First-principles data

the gas-phase dissociative ionization e⁻ + Zr(OMe)2 → Zr(OMe) + OCH3⁺ (rearranged) + 2 e⁻ was studied in PBE0-D3(BJ)//ωB97X-D3(BJ) (remark: not checked against measurements; a ground state's spin is unsure), where its thermochemical threshold at 0 K equals 12.25 eV.
Within B2GP-PLYP-D3(BJ)//ωB97X-D3(BJ), dissociative electron capture by gaseous B(SH)₂ to form the B(SH)⁻ anion and neutral SH (remark: not checked against measurements) is found to have a thermochemical threshold at 0 K of 3.05 eV.
the gas-phase dissociative electron attachment e⁻ + WO2F → WO2⁻ + F was studied in B2GP-PLYP-D3(BJ)//ωB97X-D3(BJ) (remark: not checked against measurements; spin-contaminated), where its thermochemical threshold at 0 K equals 4.27 eV.
the gas-phase dissociative ionization e⁻ + GeH2(iBu) → GeH2⁺ (as loosely held pieces) + iBu + 2 e⁻ was studied in r²SCAN-D4//ωB97X-D3(BJ) (remark: not checked against measurements), where its thermochemical threshold at 0 K equals 10.98 eV.
Within ωB97M-V//ωB97X-D3(BJ), the gas-phase dissociative ionization e⁻ + Zr(MeCp)(OMe) → Zr(MeCp)⁺ + OCH3 + 2 e⁻ (remark: not checked against measurements) is found to have a thermochemical threshold at 0 K of 10.42 eV.
the gas-phase dissociative ionization e⁻ + Ir(MeCp)(CO)2 → Ir(CO)2 + MeCp⁺ + 2 e⁻ was studied in ωB97M-V//ωB97X-D3(BJ) (remark: not checked against measurements; a ground state's spin is unsure), where its thermochemical threshold at 0 K equals 12.00 eV.
the gas-phase ion-pair formation e⁻ + SeH(vinyl) → SeH⁻ + C2H3⁺ + e⁻ was studied in PBE0-D3(BJ)//ωB97X-D3(BJ) (remark: not checked against measurements), where its thermochemical threshold at 0 K equals 9.71 eV.
Within r²SCAN-D4//ωB97X-D3(BJ), the gas-phase dissociative electron attachment e⁻ + SnH2(NHMe2) → SnH2⁻ + HNMe2 (remark: not checked against measurements) is found to have a thermochemical threshold at 0 K of -0.23 eV.
Within ωB97M-V//ωB97X-D3(BJ), the reaction AcOH(g) + e⁻ → HOCO(g) + CH₃⁺(g) + 2e⁻ (parent molecule: acetic acid) is found to have a thermochemical threshold at 0 K of 13.83 eV.
Within r²SCAN-D4//ωB97X-D3(BJ), the gas-phase ion-pair formation e⁻ + AsH2(OMe) → AsH(OMe)⁺ + H⁻ + e⁻ (remark: not checked against measurements) is found to have a thermochemical threshold at 0 K of 10.24 eV.
Within ωB97M-V//ωB97X-D3(BJ), the NiF⁻ + Cl dissociation channel of electron attachment to an isolated NiFCl molecule (remark: not checked against measurements; a ground state's spin is unsure; an electronic state is unsure) is found to have a thermochemical threshold at 0 K of 2.70 eV.
the gas-phase dissociative ionization e⁻ + ReO3 → ReO2⁺ + O + 2 e⁻ was studied in ωB97M-V//ωB97X-D3(BJ) (remark: not checked against measurements; a ground state's spin is unsure), where its thermochemical threshold at 0 K equals 15.71 eV.
the gas-phase ion-pair dissociation e⁻ + BiCl₂ → BiCl⁺ + Cl⁻ + e⁻ was studied in ωB97M-V//ωB97X-D3(BJ) (remark: not checked against measurements), where its thermochemical threshold at 0 K equals 7.34 eV.
Within ωB97M-V//ωB97X-D3(BJ), the gas-phase ion-pair formation e⁻ + SiH3(StBu) → SiH2(StBu)⁺ + H⁻ + e⁻ (remark: not checked against measurements) is found to have a thermochemical threshold at 0 K of 9.62 eV.
Within r²SCAN-D4//ωB97X-D3(BJ), the gas-phase ion-pair formation e⁻ + Zn(OH)(iPr-amd) → Zn(OH)⁻ + iPr-amd⁺ (rearranged) + e⁻ (iPr-amd: N,N'-diisopropylacetamidinato) (remark: not checked against measurements) is found to have a thermochemical threshold at 0 K of 7.76 eV.
Within r²SCAN-D4//ωB97X-D3(BJ), the gas-phase dissociative electron attachment e⁻ + SnMe2(NH2) → SnMe2⁻ + NH2 (remark: not checked against measurements) is found to have a thermochemical threshold at 0 K of 1.26 eV.
Within CCSD(T)//ωB97X-D3(BJ), the gas-phase EI fragmentation GeH₂Cl₂ + e⁻ → [GeH₂Cl]⁺ + Cl + 2e⁻ (remark: not checked against measurements) is found to have a thermochemical threshold at 0 K of 12.05 eV.
Within PBE0-D3(BJ)//ωB97X-D3(BJ), the gas-phase EI fragmentation pathway Si₂H₅Cl + e⁻ → SiH₃SiHCl + H⁺ + 2e⁻ (parent molecule: chlorodisilane) (remark: not checked against measurements) is found to have a thermochemical threshold at 0 K of 17.19 eV.
the reaction W(CO)₅(OH₂)(g) + e⁻ → W(CO)₄(OH₂)(g) + CO⁺(g) + 2e⁻ was studied in PBE0-D3(BJ)//ωB97X-D3(BJ) (remark: not checked against measurements), where its thermochemical threshold at 0 K equals 15.76 eV.
Within B2GP-PLYP-D3(BJ)//ωB97X-D3(BJ), the gas-phase dissociative electron attachment e⁻ + RuCpCl → RuCp⁻ + Cl (remark: not checked against measurements; a ground state's spin is unsure) is found to have a thermochemical threshold at 0 K of 4.62 eV.
Within CCSD(T)//ωB97X-D3(BJ), the gas-phase dissociative electron attachment e⁻ + phenol → OPh + H⁻ (remark: not checked against measurements) is found to have a thermochemical threshold at 0 K of 3.01 eV.
Within r²SCAN-D4//ωB97X-D3(BJ), the gas-phase ion-pair formation e⁻ + TiMeF → TiF⁺ + CH3⁻ + e⁻ (remark: not checked against measurements) is found to have a thermochemical threshold at 0 K of 9.87 eV.
Within PBE0-D3(BJ)//ωB97X-D3(BJ), the gas-phase ion-pair dissociation e⁻ + MoOClBr → MoClBr⁺ + O⁻ + e⁻ (remark: not checked against measurements) is found to have a thermochemical threshold at 0 K of 13.59 eV.
Within r²SCAN-D4//ωB97X-D3(BJ), the SOBr₂⁻ + O dissociation channel of electron attachment to an isolated SO₂Br₂ molecule (remark: not checked against measurements) is found to have a thermochemical threshold at 0 K of 1.22 eV.
dissociative electron capture by gaseous InH₂(OH₂) to form the InH₂⁻ anion and neutral H₂O was studied in ωB97M-V//ωB97X-D3(BJ) (remark: not checked against measurements), where its thermochemical threshold at 0 K equals -1.01 eV.
Within ωB97M-V//ωB97X-D3(BJ), the gas-phase ion-pair formation e⁻ + TaCl5(PMe3) → TaCl4(PMe3)⁺ + Cl⁻ + e⁻ (remark: not checked against measurements) is found to have a thermochemical threshold at 0 K of 6.60 eV.
the gas-phase dissociative electron attachment e⁻ + RuH2(CO)4 → RuH(CO)4⁻ + H was studied in B2GP-PLYP-D3(BJ)//ωB97X-D3(BJ) (remark: not checked against measurements), where its thermochemical threshold at 0 K equals 0.14 eV.
Within r²SCAN-D4//ωB97X-D3(BJ), the gas-phase dissociative ionization e⁻ + MoF(OH) → MoF⁺ + OH + 2 e⁻ (remark: not checked against measurements) is found to have a thermochemical threshold at 0 K of 12.37 eV.
Within B2GP-PLYP-D3(BJ)//ωB97X-D3(BJ), the gas-phase ion-pair formation e⁻ + BiMe3 → BiMe2⁺ + CH3⁻ + e⁻ (remark: not checked against measurements) is found to have a thermochemical threshold at 0 K of 9.30 eV.
Within B2GP-PLYP-D3(BJ)//ωB97X-D3(BJ), Br⁻ production by DEA to gas-phase InBr₃(CO) with InBr₂(CO) as the neutral fragment (remark: not checked against measurements) is found to have a thermochemical threshold at 0 K of 0.02 eV.
Within B2GP-PLYP-D3(BJ)//ωB97X-D3(BJ), the SI⁻ + I dissociation channel of electron attachment to an isolated SI₂ molecule (remark: not checked against measurements) is found to have a thermochemical threshold at 0 K of -0.92 eV.
Within PBE0-D3(BJ)//ωB97X-D3(BJ), dissociative electron capture by gaseous RhBr(CO)₂ to form the RhBr(CO)⁻ anion and neutral CO (remark: not checked against measurements) is found to have a thermochemical threshold at 0 K of -0.80 eV.